First-principles data

[r2SCAN meta-GGA] orthorhombic NpRhIr2B2 (Cmmm): states at Fermi level with spin-orbit coupling = 0.43 per eV per atom
[r2SCAN meta-GGA] monoclinic Ca2Pd6Sb (C2/m): states at Fermi level with spin-orbit coupling = 0.45 per eV per atom